Simulation summary

Task: estimate the PET-OMat-S (machine-learned potential) result for the (101̄0) surface plane of Co-Mn compound CoMn (R3̄m, rhombohedral) (3.5 Å thin film).
Answer: surface energy σ 2.73 J m-2

Task: estimate the HSE03 result for the (112̄0) surface plane of In₃P₂As (P3m1, trigonal) (10.5 Å thin film).
Answer: theoretical bandgap energy 1.41 eV